Calculated properties

formula  symmetry  functional  result
triclinic C10H16BrN2O2S4Sb  P-1, no. 2  r²SCAN+rVV10  Sb 5p orbital occupancy per atom 2.1; Sb 5p-band center vs. VBM (occupied states) -2.94 eV; C 2p orbital occupancy per atom 2.7; C 2p-band center vs. VBM (occupied states) -5.55 eV; O 2p orbital occupancy per atom 4.5; O 2p-band center vs. VBM (occupied states) -3.83 eV
cubic Mg3Pt2In  Fd-3m, no. 227  r²SCAN  average net Bader charge per Mg atom 1.55 e; average net Bader charge per Pt atom -2.52 e; average net Bader charge per In atom 0.40 e
monoclinic GdNi2O4  C2/c, no. 15  r²SCAN+U  Gd-site Vzz -13.5 ×10²¹ V/m²; asymmetry parameter η of the Gd EFG tensor 0.50; Gd NQCC (absolute value) 415 MHz; maximum gadolinium nuclear quadrupole resonance (NQR) frequency 216 MHz
orthorhombic C4H6N4O2  Cmcm, no. 63  r²SCAN  r2SCAN Eg w/o SOC 5.38 eV
CaCu8Sb4  I4/m  r²SCAN  average interband ε₂ between 800 and 2500 nm 24
triclinic C14H15N3O4S  P-1, no. 2  r²SCAN+rVV10  conduction-band density-of-states effective mass 12 m_0; effective density of states in the conduction band at 300 K 9.9e+20 cm⁻³; energy separation between the two lowest conduction bands 0.00 eV; hole mass 30 m_0; hole density-of-states effective mass 13 m_0; NV (300 K) 1.2e+21 cm⁻³
BaMg6Sn2  P4/mmm  r²SCAN  ε′(633 nm) -13; imaginary part of the dielectric function at 633 nm 26
monoclinic Ba4Rh3O10  P2_1/c, no. 14  r²SCAN  Bader volume averaged over Ba sites 23.0 Å3; Bader volume averaged over Rh sites 10.7 Å3; Bader volume averaged over O sites 13.0 Å3